| Crystal | Symmetry | Case | Theory | Remark | Result |
|---|---|---|---|---|---|
| YHfZr | P3m1 | - | SevenNet-l3i5 (machine-learned potential) | without LO-TO splitting | top optical phonon 140 cm⁻¹ |
| AgCuZnSiSe₄ | I-4 | - | AM05 | - | theoretical band gap 0.33 eV |
| CdZrZn2 | P4/mmm | on the lattice of MgZrZn2 | GGA-PBEsol | without LO-TO splitting | top optical phonon 199 cm⁻¹ |
| Y₂H₂ClI₃ | P3m1 | - | HSE06+BSE | - | binding energy of the lowest direct exciton 0.455 eV; energy of the lowest bright exciton 3.705 eV; refractive index at 589 nm with excitons 2.501 |
| AlMo₄ | I4/m | - | r²SCAN | - | density of states within about 0.2 eV of the Fermi level 0.530 states/eV per atom |
| Ca₂IrCuN₂ | Pmmm | - | optB88-vdW | - | volume 16.2 Å³ per atom |
| CaPt₂Sn | P4/mmm | - | PET-OMat-S (machine-learned potential) | - | lowest optical phonon at the zone centre (negative if imaginary) 49.55 cm⁻¹ |
| MoIrSi | Imma | - | MACE-MPA-0 (machine-learned potential) | - | volume 14.0 Å³ per atom |
| B3PAsSb | P3m1 | at 8 GPa | N12 | - | volume 13.3 Å³ per atom |
| ZrSi | Pm-3m | - | PET-OMAD-S (machine-learned potential) | - | energy relative to the Cmcm structure 570.7 meV/atom |
| ZrPtGa | P6₃/mmc | +1.5% axial strain in the [11-20] direction | r²SCAN | - | volume 17.3 Å³ per atom |
| PbSiO₄ | Cmmm | - | revPBE0 | - | theoretical band gap 2.44 eV |